Simulation summary

We ran r²SCAN on InTi₄N₂S (space group Amm2, No. 38) and found that its density of states within about 0.4 eV of the Fermi energy is 0.491 states/eV per atom.

We ran r²SCAN on As substituting for Ge in Ti4AlGeC2 (space group P-6m2) (1 in 4) and found that its density of states within about 0.4 eV of the Fermi energy is 0.392 states/eV per atom.

We ran r2SCAN+rVV10 on the Sbᵢ⁰ defect in Ni₃La₂MgSb₄ (space group P4̄m2, No. 115) (cell size N_atoms = 30) and found that its density of states within about 0.4 eV of the Fermi energy is 0.415 states/eV per atom.

When a neutral Ru-on-Nb antisite in TiNbRu6 (space group P4/mmm) (32-atom cell) is calculated with r2SCAN+SOC, the density of states within about 0.4 eV of the Fermi energy is 1.113 states/eV per atom.

We ran MS-B86bl on Rh₅IrWV (space group Amm2, No. 38) and found that its density of states within about 0.4 eV of the Fermi energy is 0.626 states/eV per atom and its mixing enthalpy with respect to Amm2 W₂IrRh₅ and Amm2 V₂IrRh₅ is -6.014 meV/atom.

When Ir₆RuMnNb₄ (space group C2/m, No. 12) is calculated with vdW-DF, the density of states within about 0.4 eV of the Fermi energy is 0.642 states/eV per atom, the spin polarisation of the electronic states near the Fermi level is -12.27 % and the maximum atom-resolved spin moment is 2.357 μ_B.

When Pd₂YbSi₂ (space group I4/mmm, No. 139) is calculated with r²SCAN, the density of states within about 0.4 eV of the Fermi energy is 0.494 states/eV per atom.

When Ag12GaSn3 (space group P4/mmm) is calculated with r2SCAN+SOC, the density of states within about 0.4 eV of the Fermi energy is 0.293 states/eV per atom.

We ran LDA on PtPdNb₂Ge₂ (space group Pmc2₁, No. 26) and found that its density of states within about 0.4 eV of the Fermi energy is 0.619 states/eV per atom.

We ran GGA-PBEsol on the Au(Ag) defect in Ag₂Pd₄La (space group I4/mmm, No. 139) (1/8 substitution) and found that its density of states within about 0.4 eV of the Fermi energy is 0.402 states/eV per atom.

We ran r2SCAN+SOC on Zn substituting for Ge (site 3 of 3) in La2Pt3AgGe4 (space group C222) (1 in 12) and found that its density of states within about 0.4 eV of the Fermi energy is 0.443 states/eV per atom.

We ran r²SCAN on In substituting for Au in L10 AuCu (space group P4/mmm) (1 in 16) and found that its density of states within about 0.4 eV of the Fermi energy is 0.284 states/eV per atom.

We ran HSE on the Mn(Sn) defect (next to 3 Ge and 1 Sn) in Sn₂Ge₃ (space group Cm, No. 8) (1/12 substitution) and found that its density of states within about 0.4 eV of the Fermi energy is 0.162 states/eV per atom, its spin polarisation of the electronic states near the Fermi level is 26.48 %, its total spin magnetic moment of the cell is 3.989 μ_B and its maximum atom-resolved spin moment is 4.315 μ_B.

When a neutral F interstitial in IrCoPbO6 (space group P312) (27-atom cell) is calculated with LDA, the density of states within about 0.4 eV of the Fermi energy is 0.597 states/eV per atom.

When Pt₈V (space group I4/mmm, No. 139) is calculated with r²SCAN, the density of states within about 0.4 eV of the Fermi energy is 0.977 states/eV per atom.

When MgAg2In (space group Fm-3m) is calculated with r²SCAN, the density of states within about 0.4 eV of the Fermi energy is 0.222 states/eV per atom.

When a neutral Mg vacancy in MgRh2Al (space group Fm-3m) (32-atom cell) is calculated with HSE, the density of states within about 0.4 eV of the Fermi energy is 0.293 states/eV per atom.

When the Sc(Ca) defect in CaSrBa₂ (space group F4̄3m, No. 216) (1/8 substitution) is calculated with r²SCAN, the density of states within about 0.4 eV of the Fermi energy is 1.415 states/eV per atom.

When As substituting for Bi in Sc5SnBi4 (space group I4/m) (1 in 12) is calculated with HSE, the density of states within about 0.4 eV of the Fermi energy is 0.240 states/eV per atom.

We ran r2SCAN+SOC on the Li(Si) defect in Nb₃Si₂ (space group P4/mbm, No. 127) (doped with 4.17% lithium) and found that its density of states within about 0.4 eV of the Fermi energy is 0.482 states/eV per atom.

We ran HSE12s on the Ru(W) defect in Al₅W (space group P6₃22, No. 182) (1/6 substitution) and found that its density of states within about 0.4 eV of the Fermi energy is 0.180 states/eV per atom.

We ran r2SCAN+D3(BJ)-ATM on Ga₃Cu₂Zr₂ (space group P2₁/m, No. 11) and found that its density of states within about 0.4 eV of the Fermi energy is 0.339 states/eV per atom.

We ran GGA-PBEsol on ZnPt₄Ca₂Si₃ (space group P4̄m2, No. 115) and found that its density of states within about 0.4 eV of the Fermi energy is 0.515 states/eV per atom.

When the Al(Ga) defect in GaIr₃Y₂Si₄ (space group P4̄m2, No. 115) (1/4 substitution) is calculated with rev-vdW-DF2, the density of states within about 0.4 eV of the Fermi energy is 0.478 states/eV per atom.

When WNbGe₂Si₂ (space group P4mm, No. 99) is calculated with MS-B86bl, the density of states within about 0.4 eV of the Fermi energy is 0.264 states/eV per atom.

When the V(Ag)⁰ defect (site 3 of 3) in CuAg₅ (space group P4/mmm, No. 123) (cell size N_atoms = 24) is calculated with GGA-PBEsol, the density of states within about 0.4 eV of the Fermi energy is 0.282 states/eV per atom.

When a neutral Ba vacancy (14-fold site) in Ba3Au (space group Cmcm) (24-atom cell) is calculated with HSE, the density of states within about 0.4 eV of the Fermi energy is 1.024 states/eV per atom.

We ran GGA-PBEsol on Al substituting for Ga in Ca3Pt4Ga4 (space group I-42m) (1 in 12) and found that its density of states within about 0.4 eV of the Fermi energy is 0.337 states/eV per atom.

When the Mn(Fe) defect (next to 4 Fe and 4 Ni) in NiPtCo₂Fe₆ (space group P4mm, No. 99) (doped with 16.7% manganese) is calculated with HISS, the density of states within about 0.4 eV of the Fermi energy is 0.249 states/eV per atom, the spin polarisation of the electronic states near the Fermi level is -26.21 %, the total spin magnetic moment of the cell is 23.7 μ_B and the maximum atom-resolved spin moment is 3.723 μ_B.

We ran r2SCAN+rVV10 on the Si(C) defect (next to 3 Ni and 6 Ti) in NiTiC (space group P6̄2m, No. 189) (1/9 substitution) and found that its density of states within about 0.4 eV of the Fermi energy is 0.493 states/eV per atom.

When the V(Co)⁰ defect in CoIr₂Mn (space group P4/mmm, No. 123) (cell size N_atoms = 32) is calculated with GGA-PBEsol (remark: doubtful), the density of states within about 0.4 eV of the Fermi energy is 1.086 states/eV per atom, the spin polarisation of the electronic states near the Fermi level is 36.76 %, the total spin magnetic moment of the cell is 15.86 μ_B and the maximum atom-resolved spin moment is 2.512 μ_B.

We ran mBEEF on a neutral S vacancy (site 4 of 10) in Ta3NbMoS10 (space group R3m) (45-atom cell) and found that its density of states within about 0.4 eV of the Fermi energy is 0.484 states/eV per atom.